Experimentally, Bi2S3 (Pnma) has a band gap of 1.3 eV (direct). When bismuthinite (Bi2S3) (Pnma) is calculated with r2SCAN+rVV10, the computed VBM–CBM gap is 1.60 eV.